Simulation summary

1. freestanding (001)-oriented antipolar Pbca ZrO<sub>2</sub> thin film with a thickness of 6 cation layers, indices based on a 10.1 × 5.3 × 5.1 Å cell, adsorbate-free, 1 Si on the Zr sublattice per 53 Å² cell, dopants in the second cation plane from the surface: r²SCAN+rVV10 (remark: this method missed its lab check) segregation energy from the film's middle (negative if favorable) -1.350 eV per Si